Q: What does rev-vdW-DF2 give for an ordered monolayer of the carboxylic acid C12H24O3 (R-COOH → RCOO* + H*, R = 11-hydroxyundecyl, H* on a surface anion) on bare (-111) surface of the monoclinic polymorph of ZrO2 (1-molecule cell, 2.25 molecules/nm²) (remark: this kind of calculation missed its lab check)?
A: The monolayer thickness (top atom of the uncoated surface to top atom of the molecules, excluding H) is 7.5 Å.

Task: estimate the r2SCAN+rVV10//rev-vdW-DF2 result for Zn(C2H5)2* → Zn(C2H5)* + C2H5* on iridium(111) with a preadsorbed acac layer of 3.1 acac per nm² (1.61 nm² cell, acac: acetylacetonate) (remark: the same calculation in rev-vdW-DF2 missed its lab check on clean surfaces' barriers; it may split as it lands; the layer has a lower arrangement that the search missed; the layer rearranges into a higher form than its reference, and a lower one may exist; the search may have missed a lower arrangement of the layer; getting through the layer probably has a higher barrier).
Answer: activation energy (Ea) relative to the adsorbed reactant state 0.11 eV

Q: What does r²SCAN give for sodium at the aluminum position (Na_Al) in Al3 Ru2 (#139) (lowest-energy inequivalent site) (remark: not checked against measurements)?
A: The Na impurity formation energy, referenced to bulk Na and bulk Al is 3.72 eV.

Q: What does r2SCAN ΔSCF on r2SCAN+rVV10 geometries give for a C atom (in C8H20N2OTa; bonded to 2 H, N and C; one of 2 alike) of the adsorbed product of the step O-Ta(NtBu)(NEt2)2* + H2O → O-Ta(NtBu)(NEt2)(OH)* + HNEt2 (earlier: Ta(NtBu)(NEt2)3 binds at O-H and loses NEt2 as HNEt2) on hydroxylated hexagonal La2O3(0001) (10.0 OH/nm²) (coverage 0.83 × 10¹⁴ cm⁻²) (remark: not checked against measurements; one of several forms of this termination; the surface is metastable, as it has a lower form; the product may have lower forms; a little less sure, as it converged slowly)?
A: The core-level C 1s binding-energy shift (relative to C bonded to 2 H, N and C in gaseous Ta(NtBu)(NEt2)3, a mean over 6 such atoms) is -1.43 eV and the final-state (screening) part of the C 1s shift (relative to C bonded to 2 H, N and C in gaseous Ta(NtBu)(NEt2)3, a mean over 6 such atoms) is -0.70 eV.

Q: What does r²SCAN give for solute V atoms in tungsten mononitride (#221) (rich limits from the elemental reference phases or the onset of spontaneous vacancy formation, neglecting secondary compound phases) (remark: not checked against measurements; this route is in doubt)?
A: The Q_int (equilibrium, W-rich, from the most stable site) is 6.79 eV and the Q_int (equilibrium, N-rich, from the most stable site) is 6.79 eV.

Q: What does r²SCAN give for an ordered substitutional alloy with Ag occupying 1/16 of the Cu sites in copper (#225) (Cu15Ag, no net charge, symmetry Im-3m, stretched along [110], other stresses zero)?
A: The σ_true at 1% tensile strain is 1.34 GPa, the σ_true at 2.5% tensile strain is 2.85 GPa, the σ_true at 5% tensile strain is 4.41 GPa, the σ_true at 6.2% tensile strain is 4.70 GPa, the σ_true at 7.5% tensile strain is 4.79 GPa and the σ_true at 8.1% tensile strain is 4.74 GPa.

Task: estimate the r²SCAN result for beryllium telluride (#216) (shear plane (111), shear direction [1-10], remaining stresses zero).
Answer: shortest Be–Te bond length at peak stress among bonds present in the unstrained crystal 2.39 Å and max. Be-Te interatomic distance at max. stress (zero-strain neighbor list) 2.67 Å

Q: What does PBEsol give for the band of the rock of CH3 bonded to three Ru (the lower in wavenumber of 2 such; one mode per cell) at the reacting site after the step OMe* → O* + CH3* (earlier: OMe is adsorbed alone) on clean (0001) surface of ruthenium (in-plane cell area of 1.0 nm²) (remark: such values missed their lab check in r2SCAN+rVV10; the product may have lower forms)?
A: The harm. freq. is 416 cm⁻¹.

Q: What does binary-encounter-Bethe (BEB) theory on Hartree-Fock orbitals with an ωB97M-V threshold give for gaseous S(OH)(OtBu) (name: (tert-butoxo)(hydroxo)sulfur) (remark: not checked against measurements)?
A: The ionization rate constant Kiz for Maxwellian electrons at Te = 2 eV is 3.9e-16 m³/s, the ionization rate constant Kiz for Maxwellian electrons at Te = 3 eV is 2.9e-15 m³/s, the ionization rate constant Kiz for Maxwellian electrons at Te = 5 eV is 1.9e-14 m³/s and the ionization rate constant Kiz for Maxwellian electrons at Te = 10 eV is 1e-13 m³/s.

Task: estimate the HSE06 result for a C vacancy near the SiO2/4H-SiC(1-100) interface (in 4H-SiC, 2.1 Å from interface 2, site coordinated by 4 Si) (remark: one site in one model; this method missed its lab check).
Answer: isotropic Si-29 hyperfine coupling constant of the atom with the largest spin density, charge state -1 -363.4 MHz

Q: What does r²SCAN give for an O atom (bonded to 3 Ga at 1.89 to 2.08 Å) in a-GaZnO (Ga:Zn = 2:1) (no defects, quench #7) (remark: such values missed their lab check; a learned potential made the glass)?
A: The C_Q(¹⁷O) is 5.30 MHz and the quadrupole asymmetry parameter η is 0.87.

Task: estimate the ωB97X-D3(BJ) result for TaI5 + SiHCl → Ta(SiHClI)I4 (insertion, gas phase) (remark: the bond is only partly broken in the product).
Answer: Hirshfeld atomic charge q(Ta) in the product 0.24 e and Hirshfeld atomic charge q(Si) in the product 0.15 e

Q: What does r2SCAN+rVV10 give for the reaction Al-O + HBr → Al-Br + H-O of one molecule with one Al-O bond in a-Al3O3N (at one 1.79 Å bond picked as typical, with the attacked Al bonded to 2 O and 2 N, and the leaving O to 3 Al at angles of 119° and 139° to the bond, in the product) (remark: a learned potential made the glass; other bonds change too; the molecule falls apart with no barrier)?
A: The partial charge of the attacked aluminum from Bader analysis is 2.41 e, the leaving O Bader charge is -1.55 e, the Bader charge of the molecule-derived Br is -0.84 e and the Bader charge q(H) of the transferred atom is 0.63 e.

Q: What does r2SCAN on a learned potential's geometries give for an extra O atom in amorphous Pd80Si20 (mean over cells) (remark: a learned potential made the glass; too high, as those sites weren't relaxed in DFT)?
A: The median energy of metastable sites above the most stable site is 0.93 eV.

Task: estimate the HSE06 result for Ag on Al's site in wurtzite AlN (P63mc) (charge 0, spin 1, about C1 symmetry, nucleus: Al with 4 N at 1.88 to 1.90 Å, 4.59 Å from the atom with the most spin).
Answer: ²⁷Al CQ 3.18 MHz, η 0.23, net unpaired spin inside the atomic Voronoi polyhedron 0.000 electrons, s contribution to the site's PAW-sphere spin magnetisation -0.002 electrons, spin-up minus spin-down p occupation in the atom's PAW sphere -0.002 electrons and Nd↑ − Nd↓ in the atom's PAW sphere 0.002 electrons

Task: estimate the r2SCAN molecular dynamics result for one impact of a neutral 50 eV Ar atom on Cl:Si0.5Ge0.5(100)-2×1 with one terminal Cl on each of the two atoms of every dimer (incidence along the surface normal, impact parameter 1.58 Å with respect to Cl at height 1.9 Å and 1.82 Å with respect to Si at depth 2.5 Å, surface temperature 0 K, depth counted downward from the top host atom) (remark: the slab is thin for this impact; one trajectory, not a mean).
Answer: depth of the impinging particle after 0.8 fs of simulation time -5.21 Å, depth of the impinging particle after 5 fs of simulation time -4.56 Å, depth of the impinging particle after 9.2 fs of simulation time -3.91 Å, depth of the impinging particle after 13.5 fs of simulation time -3.26 Å, depth of the impinging particle after 17.9 fs of simulation time -2.61 Å and depth of the impinging particle after 22.6 fs of simulation time -1.97 Å

Task: estimate the ωB97M-V/C-PCM//B3LYP-D4 result for the aqueous cleavage of the Si-O bond of Si(OSi(OH)3)(OH)2-OSi(OH)3 (a cluster model of SiO2) by water (helped by H3PO4) (extra explicit waters: 3, etchant: 1 M, mechanism: associative) (remark: this method missed its lab check).
Answer: overall free-energy barrier ΔG‡ (25 °C, largest climb from the reactants or any earlier minimum) 78.3 kJ/mol and per-bond log10 TST rate (rate in s⁻¹) for 1 M etchant at T = 25 °C -0.9

Task: estimate the PBEsol on HSE06 geometries result for an N dangling bond (backed by two Si) with S in place of the N (charge 0; 4.0 Å into the amorphous Si4O5N2 from the interface; nearest its centre are S at 0.0 Å, Si at 2.1 Å and Si at 2.1 Å) in a stack of Si4O5N2-covered Si(001) (remark: atoms' shifts narrowly missed their lab check; one small model of the interface).
Answer: defect-induced N 1s core-level binding-energy shift without final-state effects, for an individual atom 3.2 Å from the defect centre 0.10 eV, defect-induced N 1s core-level binding-energy shift without final-state effects, for an individual atom 3.3 Å from the defect centre 0.18 eV, defect-induced O 1s core-level binding-energy shift without final-state effects, for an individual atom 3.3 Å from the defect centre 0.01 eV, defect-induced O 1s core-level binding-energy shift without final-state effects, for an individual atom 3.6 Å from the defect centre 0.08 eV, defect-induced Si 2p core-level binding-energy shift without final-state effects, for an individual atom 3.6 Å from the defect centre 0.08 eV and defect-induced initial-state Si 2p binding-energy shift for one atom 3.8 Å from the defect center (lower-valued of 2 site types at that distance) -0.10 eV

Task: estimate the result of a mean-field microkinetic model on rev-vdW-DF2 (worse than guessing on published processes) for W(110) surface under thermal ALD of W with W(C6H6)2, NH3 and H2 supplied in turn (doses: 10 Pa for 2 s then 100 Pa for 10 s then 100 Pa for 10 s, with 5 s purges) (remark: this model missed its lab check; the model has no sink for the precursor's carbon, so any that stays limits growth; saturation is unsure, as dense layers rebuild the surface; no growth of W, with solid WC favoured; that may be false, as this functional puts deposition too far uphill).
Answer: net growth per cycle of tungsten at a deposition temperature of 200 °C 0.00 atoms/nm², net growth per cycle of tungsten at a deposition temperature of 300 °C 0.00 atoms/nm² and net growth per cycle of tungsten at a deposition temperature of 400 °C 0.00 atoms/nm²

Q: What does optB86b-vdW give for a bilayer of MoSSe (S-Mo-Se from the bottom) on MoSSe (Se-Mo-S from the bottom) sliding from AbA BcB to AbA CaC stacking (at -4% biaxial strain, sites lettered from the bottom, anions in capitals) (remark: the same calculation in r2SCAN+rVV10 missed its lab check; sensitive to the choice of valence shells)?
A: The width of a shear stacking boundary according to the Frenkel-Kontorova model is 4.44 nm.

Q: What does PBEsol on r2SCAN geometries give for H on O's site (1.5 Å into the amorphous Al2O3 from the electrode's outer plane; nearest its centre are H at 0.0 Å, W at 1.8 Å and Al at 1.8 Å) in a stack of W(110)–amorphous Al2O3–W(110) junction with O added at an areal density of 6.2 nm⁻² (remark: atoms' shifts narrowly missed their lab check; one small model of the interface; the stack has a lower, rebuilt form; includes a wider rearrangement of the stack; atoms move off their sites)?
A: The defect-induced initial-state O 1s binding-energy shift for one atom 2.8 Å from the defect center (lower-valued of 2 site types at that distance) is 0.04 eV, the change in O 1s binding energy on introducing the defect (initial-state model, single atom, higher in value of 2 kinds of site 2.8 Å from the defect centre) is 0.52 eV, the defect-induced W 4f BE shift without final-state effects (mean of 2 atoms 2.9 Å from the defect center) is 0.07 eV, the defect-induced O 1s core-level binding-energy shift without final-state effects, for an individual atom 2.9 Å from the defect centre is -0.04 eV, the defect-induced Al 2p core-level binding-energy shift without final-state effects, for an individual atom 3.1 Å from the defect centre is -0.09 eV and the defect-induced O 1s core-level binding-energy shift without final-state effects, for an individual atom 3.3 Å from the defect centre is -0.05 eV.

Q: What does r2SCAN+rVV10 give for non-polar orthorhombic (Pbcn) Hf0.5Zr0.5O2 with Al on 6.25% of the cation sites and H on 3.12% of the anion sites (stress-free, one quasi-random Hf15Zr15Al2O62H2 cell)?
A: The effective coordination number (ECN) of O is 2.9, the average bond length of O is 2.068 Å, the effective coordination number (ECN) of H is 2.9 and the average bond length of H is 2.206 Å.

Q: What does PBE0-D3(BJ)//ωB97X-D3(BJ) give for the gas-phase dissociative electron attachment e⁻ + La(SiMe3)Cl2 → La(SiMe3)Cl⁻ + Cl (remark: not checked against measurements)?
A: The 0 K thermochemical threshold energy is 4.28 eV.

Task: estimate the DD-RSH-CAM result for K on Al's site in InAl7N8 (Cm) (an ordered alloy, on the 2a site with 4 N neighbours at a mean 1.91 Å) (remark: a lower state may be missing).
Answer: (+/0) thermodynamic transition level above the valence band edge 1.52 eV, (+/0) thermodynamic transition level below the conduction band edge 3.70 eV, (0/−) thermodynamic transition level above the valence band edge 2.00 eV and (0/−) thermodynamic transition level below the conduction band edge 3.22 eV

Q: What does RPBE on r2SCAN geometries give for an additional boron atom in the amorphous Ru70Ta30 matrix (relaxation started from the biggest holes in the network, averaged over sites) (remark: the same calculation in r2SCAN missed its lab check; a learned potential made the glass; single hops understate the barrier to diffusion)?
A: The Em of the easiest single hop is 1.01 eV.

Task: estimate the G0W0@ωB97X-D3(BJ)//ωB97X-D3(BJ) result for gaseous Zn(O2CH)2 (name: bis(formato)zinc).
Answer: binding energy of occupied level 1, counted from the highest, with levels of like energy grouped 11.7 eV

Task: estimate the r²SCAN result for an O atom (bonded to 1 In and 2 Ga; 3.12 Å from the defect) at an O vacancy with one H 3.7 Å away (charge -1; as H on metal; the missing O was bonded to 2 Ga and 1 Zn; the metals nearest to the vacant site are Zn at 1.4 Å, In at 1.9 Å, Zn at 2.3 Å, Ga at 3.0 Å and Zn at 3.3 Å) in amorphous In-Ga-Zn-O (In:Ga:Zn = 1:1:2) (remark: not checked against measurements; a learned potential made the glass; metals trap two of the electrons, and in HSE06 such forms are almost never as stable as charge +1; without the cell's charged background, about 0.2 eV higher per unit of positive charge; with the core hole its sign may differ).
Answer: initial-state O 1s binding energy relative to the average for oxygen in the defect-free film 0.47 eV and initial-state contribution to the O 1s binding energy shift, referenced to the same atom with no defect present 0.01 eV

Q: What does rev-vdW-DF2 give for an ordered monolayer of the thiol C7H8S (R-SH → RS* + H*, R = benzyl, H* on a surface anion) on bare GaN(10-10) surface (2-molecule cell, 4.06 molecules/nm²)?
A: The average number of bonds formed with the substrate is 1.5 per molecule and the mean bond length between adsorbate S and surface Ga is 2.42 Å.

Q: What does r2SCAN on r2SCAN+rVV10 geometries give for intact adsorbed HfCp2Me2 on dried amorphous SiO2, with strained, exposed Si and 1.4 free OH per nm² (coverage 0.69 per nm²) (remark: one small patch, and a learned potential made the glass; the surface is metastable, as it has a lower form; partly dissociated, with a bond stretched by over 18%; at best metastable, as a reacted form is lower)?
A: The adsorption-induced vacuum level shift ΔE_vac (relative to the surface without adsorbate) is -1.76 eV.

Task: estimate the optB88-vdW//rev-vdW-DF2 result for the cyclo[CH(SiH2)CHCHCHCH]* → cyclo[CH(SiH)CHCHCHCH]* + H* step on C54-TiSi2(131) (Si/Ti termination, axes a < b < c) (remark: not checked against measurements; an adsorbate has partly split).
Answer: energy of reaction with all species adsorbed separately -0.23 eV

Task: estimate the BEEF-vdW on rescaled rev-vdW-DF2 geometries result for Pd in place of one Ni atom 0.7 Å below the Ni-terminated δ-Ni2Si(100) surface (axes b < a < c) (remark: the same calculation in rev-vdW-DF2 missed its lab check on pure metals).
Answer: segregation energy ΔE_seg referenced to a like site 3.8 Å beneath the surface (negative values favour this site) -0.54 eV

Task: estimate the LAK on r2SCAN geometries result for an O atom (bonded to 1 Ga and 2 Zn; to 1 Ga and 3 Zn without the defect; 3.24 Å from the defect) at an O vacancy (charge +2; the missing O was bonded to 4 Zn; nearest metals Zn at 2.4 Å, Zn at 2.8 Å, Zn at 3.0 Å, Zn at 3.1 Å and Ga at 3.6 Å) in amorphous In-Ga-Zn oxide (In:Ga:Zn = 1:3:6) (remark: such values missed their lab check; a learned potential made the glass; includes a lasting rearrangement of the glass).
Answer: C_Q(¹⁷O) 4.38 MHz